Simulation summary

PBEsol+DMFT at 600 K with no U on the anions gives BaCo₂Sb₂O₈ (space group R3̄, #148) (double counting: following, bands: pbesol, kelvin: 600, wavelength: 633) a PM-state gap in the DMFT optical-response calculation of 0.8 eV, a 633 nm optical reflectivity within DMFT of 16 %, a DMFT absorption coefficient at 633 nm of 1.8 per μm, a DMFT absorption onset (α = 5 μm⁻¹) in the insulating state of 2.3 eV and a DMFT solar absorptance of a 200 nm film of 34 %.